First-principles data

formula & functional & remark & migration energy of the Cr–vacancy pair on Au sites along [1$\bar{3}$0] [eV] \\
\hline
chromium diffusion along the Σ5 (310)[001] symmetric tilt grain boundary in fcc gold & RPBE & the same calculation in r2SCAN missed its lab check & 0.58 \\